Calculated properties

Within DD-r²SCAN, As at the Si position complexed with vanadium at the Si position in 4H-SiC (P63mc) (lowest formation energy configuration for each q) (remark: not checked against measurements) is found to have a relaxation volume ΔV_rel of the +1 charge state, Fermi energy at the valence band edge of 5.6 Å³, a relaxation volume in charge state +1 with the Fermi level at the conduction band minimum of 6.1 Å³, a sensitivity of the defect formation energy to biaxial tensile strain in the (001) plane, charge state +1, electron chemical potential at the VBM of -212 meV/%, a rate of change of the formation energy with uniaxial-stress tensile strain along [100], q = +1, Fermi energy at the valence band edge, lowest value over orientations of -95 meV/% and a max. dE_f/dε over orientations (uniaxial stress ∥ [100], tensile ε > 0, q = +1, E_F = E_VBM) of -79 meV/%.